Simulation summary

Crystal & Space group & Method & Result \\
\hline
Nb2Cr3Ru & P63/mmc & r²SCAN & states at the Fermi level per eV per atom of its element (Nb 4d) 0.94; states at the Fermi level per eV per atom of its element (Cr 3d) 0.94; states at the Fermi level per eV per atom of its element (Ru 4d) 0.78 \\
CsBiMgTe₃ & P2₁/m, #11 & HSE & computed band gap 1.98 eV \\
MgTeO₄ & Cmmm, #65 & r2SCAN shifted to the HSE06 gap & onset of direct absorption at 1 per μm 3.59 eV; computed onset above band gap 0.82 eV; onset of direct absorption at 10 per μm 4.72 eV; direct absorption at 589 nm 0.00 per μm; efficiency of an ideal solar cell 0.5 μm thick by direct absorption 1.0 % \\
C₈H₈CuN₂O₆ & P2₁/c, #14 & r2SCAN+rVV10 & field gradient Vzz (N) -7.35 ×10²¹ V/m²; field gradient's asymmetry (N) 0.05; quadrupole coupling size (N) 3.63 MHz; highest NQR line (N) 2.77 MHz; field gradient Vzz (Cu) -15.7 ×10²¹ V/m²; field gradient's asymmetry (Cu) 0.37 \\
V₃W₃B₈ & Pmm2, #25 & r²SCAN & net moment 0.00 μB per atom \\
Mn₂IrS₆ & P1̄, #2 & r2SCAN+rVV10 shifted to the HSE06 gap & refractive index at long wavelengths 3.84; electronic permittivity 14.7; refractive index at 589 nm 4.02; birefringence at long wavelengths 1.185; birefringence at 589 nm 1.093; onset of direct absorption at 1 per μm 0.72 eV \\
Ba₂In₁₅Bi₂ & R3̄m, #166 & r²SCAN & states at Fermi level with spin-orbit coupling 0.46 per eV per atom \\
Y2CuIn & Fm-3m & r²SCAN & electrons per atom (filled shells, Y 4d) 2.1; band centre from the Fermi level (filled shells, Y 4d) -2.01 eV; electrons per atom (filled shells, Cu 3d) 9.7; band centre from the Fermi level (filled shells, Cu 3d) -2.86 eV; electrons per atom (filled shells, In 5s) 1.2; band centre from the Fermi level (filled shells, In 5s) -5.99 eV \\
Rh₂PtGa₃ & P3̄m1, #164 & r²SCAN & volume 14.0 Å³ per atom \\
C6H21BN3P & Cc & r²SCAN & r2SCAN gap without the coupling 5.20 eV \\
NpCo₂B₆ & Immm, #71 & r²SCAN & plasma frequency 2.18 eV; rms Fermi velocity 2.64 ×10⁵ m/s; resistivity times mean free path 28.9 ×10⁻¹⁶ Ω m²; lowest plasma frequency 1.25 eV; highest plasma frequency 3.27 eV; resistivity times mean free path along best axis 13.4 ×10⁻¹⁶ Ω m² \\
MgAl₆O₁₀ & Cm, #8 & r²SCAN & energy above hull 65 meV/atom; cohesive energy 6.26 eV/atom; density 3.61 g/cm³ \\